Calculated properties

According to DFT (r2SCAN), BaPt₂GaSi (#129) has a colour parameter L* of 80, an a* value of -7, a b* (CIELAB color) of 6 and a metric chroma C*_ab of 9. According to r2SCAN+rVV10, BaZrAs₂ (#160) has an average Bader charge of Ba of 1.24 e, an average Bader charge of Zr of 1.82 e and an average Bader charge of As of -1.53 e. According to r2SCAN+rVV10, Na₂InPuTe₄ (#10) has an absolute value of the spin moment μ_S at the Pu site (SOC included) of 4.72 μ_B. According to DFT (r2SCAN), YPd₃P₂ (#12) has an Y 4d projected DOS at the Fermi level (states/eV per Y atom) of 0.36, a Pd 4d projected DOS at the Fermi level (states/eV per Pd atom) of 0.27 and a P 3p projected DOS at the Fermi level (states/eV per P atom) of 0.34. According to DFT (r2SCAN), Zr₂Ru₁₂P₇ (#174) has an ε_2 at 0.5 eV excluding the intraband (Drude) term of 23, an ε_2 at 0.75 eV excluding the intraband (Drude) term of 37, an ε_2 at 1 eV excluding the intraband (Drude) term of 32, an ε_2 at 1.25 eV excluding the intraband (Drude) term of 29, an ε_2 at 1.5 eV excluding the intraband (Drude) term of 30 and an ε_2 at 2 eV excluding the intraband (Drude) term of 28. At the DFT (r2SCAN) level, W₂Cr₃Si (#166) shows a W 5d electron count per atom (filled states) of 5.0, a barycentre of the filled part of the W 5d band referenced to the Fermi energy of -3.00 eV, a Cr 3d electron count per atom (filled states) of 5.2, a barycentre of the filled part of the Cr 3d band referenced to the Fermi energy of -2.61 eV, a Si 3p electron count per atom (filled states) of 2.9 and a barycentre of the filled part of the Si 3p band referenced to the Fermi energy of -4.84 eV. According to DFT (r2SCAN), Ba₂SrSeO₆ (#225) has an average electron effective mass of 0.55 m₀. According to DFT (r2SCAN), CaPt₂SnSi (#129) has a Ca 3d projected DOS at the Fermi level (states/eV per Ca atom) of 0.34, a Pt 5d projected DOS at the Fermi level (states/eV per Pt atom) of 0.29, a Sn 5s projected DOS at the Fermi level (states/eV per Sn atom) of 0.074, a Sn 5p projected DOS at the Fermi level (states/eV per Sn atom) of 0.34 and a Si 3p projected DOS at the Fermi level (states/eV per Si atom) of 0.45. According to hybrid DFT (HSE06), ZnMo₈O₁₀ (#80) has a calculated energy band gap of 0.69 eV. At the r2SCAN+rVV10 level, C₄H₃N₃O₄Zn (#29) shows a calculated energy band gap of 2.59 eV. At the r2SCAN+rVV10 level, AuAsO2 (C2) shows a formation energy from the elements of -0.81 eV atom⁻¹. At the DFT (r2SCAN) level, Co₃Ni₂Ga₃ (#6) shows a saturation magnetization of 0.65 T and a spin polarization at the Fermi level of -30 %. At the DFT (r2SCAN) level, KBiP₂S₆ (#4) shows a slope of E_g versus pressure of -9.2 meV/GPa, a calculated volumetric deformation potential of the energy gap of 0.14 eV, a calculated V(∂E_g^dir/∂V) of -0.04 eV and a bulk modulus B of 15.2 GPa. At the DFT (r2SCAN) level, LiHg₃ (#194) shows a Bader volume averaged over Li sites of 4.1 Å3 and a Bader volume averaged over Hg sites of 27.3 Å3. At the DFT (r2SCAN) level, Ti6CrGa5 (Immm) shows a Ti 3d projected DOS at the Fermi level (states/eV per Ti atom) of 0.81, a Cr 3d projected DOS at the Fermi level (states/eV per Cr atom) of 0.61, a Ga 4s projected DOS at the Fermi level (states/eV per Ga atom) of 0.010 and a Ga 4p projected DOS at the Fermi level (states/eV per Ga atom) of 0.11. At the r2SCAN+U shifted to the HSE06 gap level, Mg₂FeSbO₆ (#146) shows a refractive index extrapolated to infinite wavelength of 1.95, an ε_inf of 3.78, an index of refraction n for 589 nm light of 2.00, a Δn (long-wavelength limit) of 0.022, a birefringence (λ = 589 nm) of 0.022 and a ν_d of 25.